Calculated properties

[HSE06] monoclinic gallia, H interstitial complexed with Ca at the Ga position, most stable geometry for each charge state (remark: the supercell may bias an open shell's anisotropy; it may have changed its form; not checked against measurements): defect level E(+1/0) − E_v, (001) biaxial strain of -2% = 0.503 eV
[HSE06] disilicon dinitride oxide (space group Cmc2₁), antisite O on the N sublattice complexed with B at the Si position, most stable geometry for each charge state (remark: the pair may not be bound; it may have changed its form; not checked against measurements): defect level E(0/-2) − E_v, (001) biaxial strain of -2% = 5.938 eV